First-principles data

bare Cu(100), surface Cu atom (bonded to 8 Cu, and to N and Si of the adsorbate; level with the adsorbate-free surface's top heavy atom) beside reacted trisilylamine (split into H8NSi3 (on Cu) and H (on Cu)), coverage 0.99 per nm²
functional: r2SCAN ΔSCF on r2SCAN+rVV10 geometries
remark: its lab check passed, but had no case like this; other products may be lower
Cu 2p3/2 binding energy (referenced to the Fermi level, calibrated to one measured line): 932.76 eV
Cu 2p3/2 CLS relative to the substrate component: -0.05 eV
ΔBE_initial(Cu 2p3/2) vs. substrate peak: -0.18 eV
final-state relaxation term in BE(Cu 2p3/2) − BE(substrate Cu 2p3/2): 0.13 eV